1. SiO₂(101) (α-cristobalite, 4.9 single silanols/nm²), band of the C-C stretch of CH2 bonded to two C (mixed with the bend of CH bonded to two C and Ir; 2 modes per cell) at the reacting site after the step O-H* + Ir(MeCp)(chd) → O-Ir(chd)* + MeCpH (chd = 1,3-cyclohexadiene), in-plane cell area of 1.6 nm²: PBEsol (remark: such values missed their lab check in r2SCAN+rVV10; the product may have lower forms) ω_harm (intensity-weighted mean) 862 cm-1